Relaxed structures from a DFT study of P substituting for Al at the coincidence interface of RuAl(110) with O-terminated α-quartz SiO2(0001)

They can include metastable forms and reference structures, such as a clean host or a free molecule. Learned potentials proposed many of the starting structures, and made any amorphous part.

A slab (Al65O72PRu66Si30, net moment 1.9 μB), relaxed in r2SCAN with the first 38 atoms held:
234
Lattice="0 8.4365 0 -14.9137 0 0 0 0 36.77" pbc="T T F"
Si -7.204 1.386 15.148
Si -12.244 1.448 15.185
Si -4.684 5.603 15.159
Si -9.737 5.685 15.162
Si -14.626 5.866 15.25
Si -2.287 1.564 15.309
O -5.94 1.934 15.997
O -3.353 5.96 16.013
O -13.342 0.714 16.137
O -10.944 1.733 16.104
O -10.786 4.905 16.141
O -5.75 5.009 16.231
O -13.321 6.007 16.181
O -8.534 6.11 16.173
O -8.107 0.61 16.287
O -1.005 1.626 16.315
O -3.445 1.168 16.419
O -0.766 5.387 16.441
Al -2.356 5.418 17.439
Al -5.171 1.172 17.478
Al -14.395 1.254 17.497
Ru -10.044 3.383 17.598
Ru -6.549 3.363 17.613
Al -11.093 0.989 17.743
Al -8.234 5.227 17.739
Al -11.251 5.661 17.727
Ru -9.485 7.542 17.656
Ru -12.856 7.611 17.681
Ru -3.693 7.573 17.708
Al -8.305 1.555 17.815
Ru -0.801 3.388 17.809
Al -14.129 5.356 17.78
Ru -6.838 7.683 17.772
Al -2.236 1.227 17.909
Ru -3.743 3.349 17.896
Al -5.337 5.646 17.859
Ru -0.823 7.485 17.901
Ru -12.723 3.238 17.984
O -13.85 2.839 6.516
O -3.939 2.79 6.52
O -1.364 6.989 6.505
O -8.907 2.719 6.586
O -11.407 6.955 6.597
O -6.419 6.984 6.592
O -14.807 1.984 7.495
O -4.861 2.014 7.595
O -12.311 6.102 7.625
O -2.322 6.218 7.552
O -9.785 1.904 7.669
O -7.321 6.194 7.673
Si -13.894 3.19 8.094
Si -8.885 3.176 8.137
Si -3.903 3.24 8.072
Si -6.386 7.44 8.142
Si -1.37 7.438 8.057
Si -11.424 7.354 8.165
O -2.023 0.367 8.548
O -9.603 4.503 8.648
O -4.53 4.61 8.582
O -12.162 0.229 8.693
O -7.046 0.358 8.65
O -14.597 4.506 8.655
O -2.67 2.877 9.045
O -12.681 2.799 9.082
O -7.62 2.885 9.101
O -10.179 7.028 9.141
O -5.139 7.108 9.112
O -0.158 7.075 9.058
Si -2.125 1.498 9.686
Si -14.579 5.693 9.74
Si -4.608 5.717 9.746
Si -12.166 1.428 9.768
Si -7.102 1.506 9.776
Si -9.632 5.644 9.783
O -10.678 1.659 10.346
O -13.098 5.897 10.349
O -0.686 1.807 10.356
O -8.163 5.869 10.413
O -3.164 5.987 10.425
O -5.652 1.75 10.451
O -3.145 0.978 10.83
O -8.156 1.051 10.915
O -5.642 5.191 10.874
O -13.168 1.052 10.991
O -10.643 5.182 10.965
O -0.664 5.326 10.96
Si -4.581 1.187 11.531
Si -9.639 1.252 11.515
Si -7.1 5.387 11.538
Si -14.644 1.339 11.579
Si -12.116 5.462 11.56
Si -2.138 5.508 11.582
O -5.073 8.215 12.143
O -0.334 0.001 12.245
O -7.545 3.987 12.212
O -2.606 4.081 12.176
O -10.071 8.3 12.213
O -12.646 4.136 12.306
O -9.652 2.457 12.59
O -12.093 6.668 12.631
O -4.419 2.253 12.74
O -14.619 2.487 12.719
O -7.029 6.535 12.671
O -2.111 6.603 12.781
Si -8.616 3.459 13.312
Si -3.534 3.455 13.337
Si -6.039 7.633 13.307
Si -11.106 7.739 13.321
Si -13.642 3.555 13.438
Si -1.216 7.783 13.425
O -6.902 0.408 13.913
O -11.974 0.524 13.895
O -4.506 4.581 13.928
O -9.375 4.741 13.912
O -14.522 4.74 14.098
O -2.16 0.431 14.164
O -7.92 2.687 14.529
O -5.181 6.995 14.503
O -10.321 7.054 14.542
O -12.827 2.853 14.633
O -2.597 2.951 14.567
O -0.221 7.22 14.565
Ru -12.731 1.354 19.647
Ru -6.72 1.249 19.701
Ru -3.727 5.442 19.715
Ru -9.724 5.492 19.738
Ru -0.831 5.543 19.742
Ru -0.733 1.233 19.792
Ru -9.74 1.259 19.776
Ru -3.825 1.292 19.782
Al -8.245 3.376 19.76
Ru -12.698 5.441 19.759
Ru -6.783 5.497 19.778
Al -11.22 7.583 19.754
Al -5.242 7.583 19.803
Al -14.318 3.423 19.931
Al -11.101 3.403 19.915
Al -5.329 3.402 19.852
Al -2.23 3.352 19.895
Al -14.136 7.593 19.854
Al -8.26 7.599 19.86
Al -2.349 7.637 19.88
Al -8.214 1.246 21.872
Al -14.183 1.267 21.903
Al -11.236 1.278 21.888
Al -5.295 1.276 21.908
Al -2.284 1.257 21.889
Ru -12.707 3.382 21.927
Ru -9.691 3.367 21.947
Ru -6.785 3.383 21.902
Ru -3.781 3.368 21.92
Al -14.214 5.49 21.892
Al -11.201 5.477 21.901
Al -8.256 5.505 21.907
Al -5.252 5.474 21.878
Al -2.295 5.492 21.915
Ru -12.691 7.592 21.894
Ru -9.747 7.6 21.912
Ru -6.741 7.586 21.927
Ru -3.795 7.595 21.923
Ru -0.78 7.592 21.909
Ru -0.799 3.375 21.971
Ru -12.722 1.246 24.012
Ru -9.721 1.281 24.013
Ru -6.76 1.263 24.021
Ru -3.773 1.264 24.002
Ru -0.785 1.263 23.999
Al -14.164 3.376 24.032
Al -11.232 3.374 24.034
Al -5.3 3.369 24.014
Al -2.301 3.376 24.036
Ru -12.717 5.501 24.02
Ru -9.726 5.466 24.038
Ru -6.747 5.482 24.022
Ru -3.787 5.485 24.017
Ru -0.784 5.486 24.008
Al -14.219 7.59 24.015
Al -11.211 7.592 24.023
Al -8.262 7.588 24.039
Al -5.262 7.594 24.047
Al -2.271 7.589 24.021
Al -8.213 3.376 24.066
Al -11.238 1.271 26.012
Al -8.227 1.231 26.083
Al -14.234 1.287 26.084
Al -5.256 1.26 26.104
Al -2.267 1.254 26.077
Ru -3.827 3.376 26.096
Ru -0.757 3.377 26.103
Al -14.225 5.465 26.096
Al -11.223 5.484 26.051
Al -8.224 5.514 26.1
Al -5.268 5.483 26.134
Al -2.274 5.493 26.1
Ru -3.738 7.585 26.135
Ru -12.634 3.38 26.248
Ru -6.823 3.359 26.25
Ru -12.777 7.594 26.233
Ru -9.829 7.601 26.243
Ru -6.747 7.597 26.159
Ru -0.732 7.591 26.193
Ru -9.673 3.372 26.282
Al -2.298 3.38 27.978
Ru -9.781 1.204 28.133
Ru -12.693 1.342 28.12
Ru -12.683 5.422 28.144
Al -14.328 3.378 28.239
Al -5.244 3.368 28.201
Ru -9.768 5.554 28.164
Al -8.147 7.582 28.207
Al -5.222 7.586 28.164
Al -2.243 7.581 28.243
Ru -6.763 1.273 28.321
Ru -3.715 1.263 28.264
Ru -0.817 1.253 28.27
Ru -6.76 5.456 28.284
Ru -3.734 5.477 28.325
Ru -0.804 5.494 28.28
Ru -14.089 7.604 28.441
Ru -11.001 3.392 28.491
Ru -11.495 7.598 28.47
Ru -8.408 3.369 28.551
P -8.396 1.375 29.966
Al -14.146 1.23 30.143
Al -5.134 1.228 30.131
Al -5.254 5.505 30.145
Al -11.293 1.282 30.246
Al -2.221 1.982 30.212
Ru -12.763 3.406 30.223
Al -2.22 4.769 30.214
Al -8.335 5.532 30.181
Al -14.134 5.582 30.158
Ru -9.644 7.734 30.196
Al -11.225 5.561 30.271
